formula  space group  case  functional  remark  mass-weighted atomic displacement between the relaxed +3 and +2 charge states [amu^½ Å]  max. atomic displacement, +3/+2 [Å]
ordered Hf0.5Zr0.5O2  Pc, monoclinic  oxygen divacancy (VO–VO), O sites coordinated by 2 Hf + 1 Zr (mean bond 2.11 Å) and by 2 Hf + 2 Zr (mean bond 2.19 Å), magnetic moment 1 μB for q = +3 and 0 μB for q = +2, q = +3 in its metastable geometry  HISS  one charge is never the lowest (negative U); the pair isn't bound at some charges  2.70  0.11